Computed values

With r²SCAN+rVV10, we obtain for a free-standing (0001) film of 6 cation layers cut from hexagonal (P-3m1) La2O3 (indexed on a 3.9 × 3.9 × 6.1 Å cell, 2×2 cell, bare) (remark: not checked against measurements) a specific surface energy (mean of both faces) of 1.0 J m⁻², a ΔE with bulk hexagonal (P-3m1) as reference of 270.8 meV per cation and a size of the vacuum-level shift from one face to the other of 0.00 eV.

Calculations on a free-standing (100) film of 2 cation layers cut from antipolar orthorhombic (Pbca) HfO2 (indexed on a 10.0 × 5.2 × 5.0 Å cell, bare) with r²SCAN+rVV10 (remark: not checked against measurements; it may have no barrier to the lower form; only metastable) yield a specific surface energy (mean of both faces) of 2.2 J m⁻², an energy measured from that of the bulk P21/c monoclinic structure of 1820.0 meV per cation, a relative energy (vs. this slab's lowest-energy structure found) of 376 meV per cation and a size of the vacuum-level shift from one face to the other of 0.00 eV.

With PBEsol on r²SCAN+rVV10 geometries, we obtain for a substrate-free film of 3 cation layers cut parallel to (0001) from a wurtzite-type GaN crystal (P63mc) (2×2 in-plane supercell, A = 35 Å², 3 OH⁻ added to the positive termination and an equal number of H⁺ to the negative one) (remark: not checked against measurements) a specific surface energy (mean of both faces, relative to the crystal and free H2O at 0 K) of 0.2 J m⁻² and a relative energy (bulk P63mc wurtzite plus free H2O at 0 K set to zero) of 84.9 meV per cation.

With r²SCAN+rVV10, we obtain for a free-standing (110) film of 4 cation layers cut from rutile (P42/mnm) GeO2 (2×1 cell, with 1 × (O replaced by 2 Cl) on each face per 36 Å² cell) (remark: not checked against measurements) a specific surface energy (mean of both faces, relative to the crystal and free HCl and H2O at 0 K) of 0.8 J m⁻², a formation energy relative to bulk rutile (P42/mnm) phase and gas-phase HCl and H2O at 0 K of 231.9 meV per cation, a ΔE_rxn per O exchanged for 2 Cl (clean-slab reference, HCl consumed, H2O formed, negative if favored) of -1.325 eV, a size of the vacuum-level shift from one face to the other of 0.00 eV and an ionization potential change ΔI compared with the bare slab (bulk valence band top to vacuum level, both faces averaged) of -0.10 eV.

With r²SCAN+rVV10, we obtain for a substrate-free film of 2 cation layers cut parallel to (0001) from a wurtzite-type AlN crystal (P63mc) (2 by 2 cell, the positive face taking up 3 F⁻ and the negative face the same number of H⁺ for every 33 Å²) (remark: not checked against measurements) a specific surface energy (mean of both faces, relative to the crystal and free HF at 0 K) of 0.0 J m⁻² and a relative energy (bulk P63mc wurtzite plus free HF at 0 K set to zero) of -21.1 meV per cation.

With r²SCAN on r²SCAN+rVV10 geometries, we obtain for a free-standing (100) film of 8 cation layers cut from tetragonal (P42/nmc) Hf0.5Zr0.5O2 (indexed on a 3.6 × 3.6 × 5.2 Å cell, Hf and Zr in alternate planes, with 1 × (3 O replaced by 2 N) on each face per 37 Å² cell) (remark: not checked against measurements; it may have no barrier to the lower form; only metastable) a specific surface energy (mean of both faces, relative to the crystal and free NH3 and H2O at 0 K) of 3.6 J m⁻², a ΔE vs. bulk m-phase (P21/c) and free NH3 and H2O at 0 K of 1142.9 meV per cation and a size of the vacuum-level shift from one face to the other of 0.23 eV.

With one-shot HSE06 on r²SCAN+rVV10 orbitals and geometries, we obtain for an unsupported 6-cation-layer slab model of the (100) surface of cubic fluorite CeO2 (Fm-3m) (each face with 1 O exchanged for NH per 29 Å²) (remark: not checked against measurements) a specific surface energy (mean of both faces, relative to the crystal and free NH3 and H2O at 0 K) of 2.2 J m⁻², an energy relative to the bulk cubic (fluorite, Fm-3m) phase and free NH3 and H2O at 0 K of 665.4 meV per cation and a reaction energy relative to the bare film per O replaced by NH, with NH3 consumed and H2O released (negative if favorable) of 1.217 eV.